HSE06 predicts that chalcopyrite ZnSnP2 (I-42d, #122) (carriers: electrons) has an effective mass m* of electrons along the axis of smallest mass from the HSE06 hybrid functional of 0.12 m₀, a maximum eigenvalue of the electron effective mass tensor at the HSE06 level of 0.13 m₀, an assured conduction-band density of states effective mass at the HSE06 level of 0.12 m₀, an n-type Fermi surface complexity factor N_v*K* from HSE06 of 0.9, an assured HSE06 conduction-band complexity factor of 0.9 and a minimum same-k energy spacing from the lowest conduction band to the next near the conduction band minimum in HSE06 of 0.00 eV.
HSE06 gives In2GeTe (I-42d, #122) (carriers: electrons) an effective mass m* of electrons along the axis of smallest mass from the HSE06 hybrid functional of 0.03 m₀, a maximum eigenvalue of the electron effective mass tensor at the HSE06 level of 0.04 m₀, an assured conduction-band density of states effective mass at the HSE06 level of 0.03 m₀, an n-type Fermi surface complexity factor N_v*K* from HSE06 of 0.8, an assured HSE06 conduction-band complexity factor of 0.8 and a minimum same-k energy spacing from the lowest conduction band to the next near the conduction band minimum in HSE06 of 1.18 eV.
HSE06 gives BaCd2O3 (Imm2, #44) (carriers: electrons) an effective mass m* of electrons along the axis of smallest mass from the HSE06 hybrid functional of 0.27 m₀, a maximum eigenvalue of the electron effective mass tensor at the HSE06 level of 0.31 m₀, an assured conduction-band density of states effective mass at the HSE06 level of 0.29 m₀, an n-type Fermi surface complexity factor N_v*K* from HSE06 of 1, an assured HSE06 conduction-band complexity factor of 1 and a minimum vertical separation between the two lowest conduction bands near the CBM (HSE06, up to 5 eV) of 3.41 eV.
HSE06 gives Sc2In4O9 (P-3c1, #165) (carriers: electrons) an effective mass m* of electrons along the axis of smallest mass from the HSE06 hybrid functional of 0.32 m₀, a maximum eigenvalue of the electron effective mass tensor at the HSE06 level of 0.36 m₀, an assured conduction-band density of states effective mass at the HSE06 level of 0.33 m₀, an n-type Fermi surface complexity factor N_v*K* from HSE06 of 1, an assured HSE06 conduction-band complexity factor of 1 and a minimum same-k energy spacing from the lowest conduction band to the next near the conduction band minimum in HSE06 of 0.84 eV.
HSE06 predicts that Na2ReBr6 (P2_1/c, #14) (carriers: electrons) (remark: without spin-orbit coupling) has an effective mass m* of electrons along the axis of smallest mass from the HSE06 hybrid functional of 2.04 m₀, an assured conduction-band density of states effective mass at the HSE06 level of 3.48 m₀, an n-type Fermi surface complexity factor N_v*K* from HSE06 of 1.5, an assured HSE06 conduction-band complexity factor of 0.7, a minimum same-k energy spacing from the lowest conduction band to the next near the conduction band minimum in HSE06 of 0.05 eV and a minimum vertical separation between the two lowest conduction bands near the CBM (HSE06, up to 5 eV) of 0.05 eV.
HSE06 predicts that Sr2PrInTe5 (Cmc21) (carriers: both) (remark: without spin-orbit coupling) has an effective mass m* of electrons along the axis of smallest mass from the HSE06 hybrid functional of 0.17 m₀, a maximum eigenvalue of the electron effective mass tensor at the HSE06 level of 10.09 m₀, an n-type DOS effective mass m_d* at the HSE06 level of 0.54 m₀, an assured conduction-band density of states effective mass at the HSE06 level of 0.54 m₀, an n-type Fermi surface complexity factor N_v*K* from HSE06 of 2.3 and an assured HSE06 conduction-band complexity factor of 2.3.
HSE06 predicts that Sr2Zn3O5 (Amm2, #38) (carriers: both) has an effective mass m* of electrons along the axis of smallest mass from the HSE06 hybrid functional of 0.32 m₀, a maximum eigenvalue of the electron effective mass tensor at the HSE06 level of 0.40 m₀, an assured conduction-band density of states effective mass at the HSE06 level of 0.35 m₀, an n-type Fermi surface complexity factor N_v*K* from HSE06 of 1, an assured HSE06 conduction-band complexity factor of 1 and a minimum same-k energy spacing from the lowest conduction band to the next near the conduction band minimum in HSE06 of 2.72 eV.